Computed values

1. wurtzite BeO [P63mc], B on Be's site next to interstitial H, charge 0, Cs symmetry: PBEsol at r2SCAN's lattice H-B bond distance at the defect site 1.164 Å
2. hexagonal boron nitride, pair made of a H interstitial defect and a substitutional O impurity at the N site, at the measured lattice, charge +1, Cs symmetry: PBEsol length of the H–B bond at the defect center in a supercell of 96 lattice sites with single-k-point sampling 1.331 Å, average distance between the defect O and its 2 neighbouring B atoms in a supercell of 96 lattice sites sampled at a single k-point 1.465 Å